Computed values

[r2SCAN+D3(BJ)] BSSe [No. 2] (remark: doubtful): electron effective mass = 2.44 m_e
[LDA] CdNaRbTe2 [No. 66]: theoretical band gap = 1.27 eV
[PBEsol] fergusonite NbO4Y [No. 15], Ga atom occupying a Nb lattice site (Ga_{Nb}), substitution level 1/4: substitution energy = 7.72 eV
[PBEsol] Mg2Pd3Sc [No. 123], neutral Pd antisite on the Mg site (Pd_{Mg}), calculated in a cell of 24 atoms: density of states within about 0.4 eV of the Fermi level = 0.435 states/eV per atom
[HSE06] AlMn2Si, (100)-oriented slab, ~8 Å thick, indexed on the ordered crystal's axes, outermost Al replaced by Zn: theoretical band gap = 0.00 eV
[r2SCAN] (010) BaBrHO surface [No. 62], d_slab = 8.6 Å: ionization potential = 6.48 eV
[PBEsol] Rh4Ni5 [I4/mmm], (100) surface, 11.6 Å film: density of states within about 0.2 eV of the Fermi level = 1.775 states/eV per atom, spin polarisation near the Fermi level = -25.85 %, largest spin moment on one atom = 0.821 μB
[r2SCAN+D3(BJ)-ATM] (11-20) RbSTl surface [No. 156], d_slab = 4.3 Å: electron affinity = 1.57 eV
[GW (G₀W₀@r2SCAN)] perovskite GeO3Zn [No. 62]: theoretical widest gap near the Fermi level = 4.095 eV, theoretical gap between filled and empty levels = 4.095 eV
[PET-OMat-S (machine-learned potential)] Pt9Cu3B5 [P-62m], neutral B-on-Pt antisite (3-fold site), 34-atom cell, from the pure elements: formation energy = 2.44 eV
[BLYP] (100) GaInSrZn2 surface [No. 44], d_slab = 8.7 Å: theoretical band gap = 0.00 eV
[vdW-DF-cx] Co2Sc2Zn, (100)-oriented slab, ~10 Å thick, indexed on the ordered crystal's axes, outermost Co replaced by Ni: density of states within about 0.2 eV of the Fermi level = 0.805 states/eV per atom
[r2SCAN] GaInO4Zn [No. 160], neutral Ag interstitial (Ag_{i}), relative to the pure elements, supercell of 28 atoms: formation energy = 5.14 eV
[MACE-MPA-0 (machine-learned potential)] AgCa2NRh [No. 123], Sr atom occupying a Ca lattice site (Sr_{Ca}), substitution level 1/12: substitution energy = 0.40 eV
[AK13] Cd2MgTe6Zn3 [No. 25], neutral Te vacancy (V_{Te}) (site 6 of 6), calculated in a cell of 24 atoms: theoretical widest gap near the Fermi level = 1.649 eV, theoretical gap between filled and empty levels = 1.649 eV
[r2SCAN] PtCu3 [Pm-3m]: density of states within about 0.4 eV of the Fermi level = 0.457 states/eV per atom
[HSE06] (001) PdV surface [No. 129], d_slab = 11.9 Å (remark: doubtful): density of states within about 0.2 eV of the Fermi level = 1.001 states/eV per atom
[PBEsol] In9LaY2 [No. 123], Zr atom occupying an Y lattice site (Zr_{Y}), substitution level 1/4: density of states within about 0.4 eV of the Fermi level = 0.434 states/eV per atom
[OFR2] AlMg2NaS4 [No. 121]: electron effective mass = 0.28 m_e
[LDA] Al2OSc6 [No. 225], N atom occupying an O lattice site (N_{O}), substitution level 1/4 (remark: doubtful: it includes the strain energy of another functional's geometry): substitution energy = 1.95 eV
[r2SCAN] ZrO2 [P42/nmc], Sn substituting for Zr, 1 in 16: lattice constant a = 3.603 Å, lattice constant c = 5.246 Å, mean distance from the doped site to its 4 nearest neighbours = 2.019 Å, change in volume per atom = 0.436 %
[MACE-MPA-0 (machine-learned potential)] LaAg4Al2 [I4/mmm], (100) surface, 3.5 Å film: surface energy = 0.91 J/m2
[HSE06] Gd2Ge2O7 [No. 1]: theoretical widest gap near the Fermi level = 5.468 eV, theoretical gap between filled and empty levels = 5.468 eV, largest spin moment on one atom = 6.849 μB
[PBEsol] As2CdCoMgO8 [No. 1]: largest spin moment on one atom = 2.571 μB